Q: What does r²SCAN give for a (101)-oriented surface of BaCaGe (Pnma)?
A: The γ_surf is 0.57 J m-2.

Task: estimate the r²SCAN result for the (101) surface of LuRuGe (Pnma).
Answer: γ_surf 1.35 J m-2

Q: What does r²SCAN give for a (011̄2)-oriented surface of V₃N₂ (R3̄c)?
A: The γ_surf is 2.30 J m-2.

Q: What does r²SCAN give for a (110)-oriented surface of Cu₈Ag (I4/mmm)?
A: The γ_surf is 1.48 J m-2.

Q: What does r²SCAN+rVV10 give for a (100)-oriented surface of Rb₂CaF₄ (I4/mmm)?
A: The γ_surf is 0.43 J m-2.

Task: estimate the r²SCAN result for the (150) surface of HfTiZnN (Cmcm).
Answer: γ_surf 1.80 J m-2

Q: What does r²SCAN give for a (011̄4)-oriented surface of Y₃Zr₂N₄ (P3̄m1)?
A: The γ_surf is 1.27 J m-2.

Task: estimate the r²SCAN result for a (131)-oriented surface of Ti₄SiC₂ (Cmcm).
Answer: γ_surf 2.27 J m-2